We ran transition-state theory on optB88-vdW//r2SCAN+rVV10 on tetrakis(dimethylamido)hafnium adsorbed on a full inhibitor layer of chlorotrimethylsilane (bound by SiMe3Cl → SiC3H9* + Cl*; 2.0 per nm²), less one molecule per cell, on clean W(110) (10 Pa gas pressure, 1.48 nm² cell) (remark: not checked against measurements; the inhibitors move aside, over an unknown barrier; with estimated vibrations) and found that its lg θ_eq for molecular adsorption at 250 °C, with no reactions considered is 0.0.
When MoCl5 adsorbed on a full inhibitor layer of trimethoxy(phenyl)silane (bound by SiPh(OMe)3 → SiC8H11O2* + CH3O*; 1.1 per nm²), less one molecule per cell, on bare TiN(100) (1.78 nm² cell, gas at 10 Pa) is calculated with transition-state theory on rev-vdW-DF2//r2SCAN+rVV10 (remark: not checked against measurements; with estimated vibrations), the lg θ_eq for molecular adsorption at 400 °C, with no reactions considered is 0.0.
We ran transition-state theory on HSE06-D3(BJ)//r2SCAN+rVV10 on diethyl sulfide adsorbed on methylated amorphous SiO2 (a model of SiOCH), with 2.8 Si-CH3 and 1.4 OH per nm² (1.45 nm² cell, gas at 10 Pa) (remark: not checked against measurements; one patch of a glass that a learned potential made; the slab may have a lower form) and found that its lg θ_eq for molecular adsorption at 250 °C, with no reactions considered is -5.4.
When tricarbonyl(trimethylenemethane)ruthenium adsorbed on a full inhibitor layer of benzaldehyde (bound by benzaldehyde → C7H5O* + ½ H2; 2.5 per nm²) on clean Ru(0001) (10 Pa gas pressure, 1.57 nm² cell) is calculated with transition-state theory on r2SCAN+rVV10 (remark: not checked against measurements; with estimated vibrations), the lg θ_eq for molecular adsorption at 250 °C, with no reactions considered is -7.2.
We ran transition-state theory on optB88-vdW//r2SCAN+rVV10 on H2 adsorbed on a full inhibitor layer of aniline (bound by aniline + OH* → C6H6N* + H2O; 2.3 per nm²) on hydroxylated m-ZrO₂(1̄11) surface (4.5 bridging OH/nm²) (10 Pa gas pressure, 1.33 nm² cell) (remark: r2SCAN+rVV10 missed its lab check on layers' densities and losses) and found that its lg θ_eq for molecular adsorption at 250 °C, with no reactions considered is -7.6.
We ran transition-state theory on optB88-vdW//r2SCAN+rVV10 on MoCl5 adsorbed on a full inhibitor layer of bis(dimethylamino)dimethylsilane (bound by SiMe2(NMe2)2 + H* → SiC4H12N* + C2H7N; 1.7 per nm²) on a-HfO₂ with an OH site density of 6.7 sites/nm² (10 Pa gas pressure, 1.19 nm² cell) (remark: not checked against measurements; one patch of a glass that a learned potential made; with estimated vibrations) and found that its lg θ_eq for molecular adsorption at 400 °C, with no reactions considered is -6.8.
When Mo(CO)6 adsorbed on a full inhibitor layer of HCOOH (bound by HCOOH + NH2* → CHO2* + NH3; 4.3 per nm²) on amorphous Si₃N₄ with surface densities of 4.3 NH₂ and 4.3 NH per nm² (10 Pa gas pressure, 1.16 nm² cell) is calculated with transition-state theory on ωB97M-V//r2SCAN+rVV10 (remark: not checked against measurements; one patch of a glass that a learned potential made; the slab has a lower form; with estimated vibrations), the lg θ_eq for molecular adsorption at 250 °C, with no reactions considered is -7.4.
When MoCl5 adsorbed on a full inhibitor layer of butyl(dimethylamino)dimethylsilane (bound by SiMe2(nBu)(NMe2) + H* → SiC6H15* + C2H7N; 2.7 per nm²) on a-Al₂O₃ with an OH site density of 7.2 sites/nm² (10 Pa gas pressure, 1.11 nm² cell) is calculated with transition-state theory on r2SCAN+rVV10 (remark: not checked against measurements; one patch of a glass that a learned potential made; the slab has a lower form; with estimated vibrations), the lg θ_eq for molecular adsorption at 400 °C, with no reactions considered is -8.7.
When methoxo(methyl)bis(methylcyclopentadienyl)hafnium adsorbed on a full inhibitor layer of pyridine (bound by pyridine → C5H4N* + ½ H2; 4.7 per nm²) on bare Cu(111) (1.48 nm² cell, gas at 10 Pa) is calculated with transition-state theory on rev-vdW-DF2//r2SCAN+rVV10 (remark: not checked against measurements; with estimated vibrations), the lg θ_eq for molecular adsorption at 250 °C, with no reactions considered is -9.9.
We ran transition-state theory on r2SCAN+rVV10 on bis(ethylcyclopentadienyl)ruthenium adsorbed on a full inhibitor layer of butanethiol (bound by BuSH → C4H9S* + ½ H2; 5.9 per nm²) on bare Mo(110) (1.54 nm² cell, gas at 10 Pa) (remark: not checked against measurements; with estimated vibrations) and found that its lg θ_eq for molecular adsorption at 250 °C, with no reactions considered is -10.2.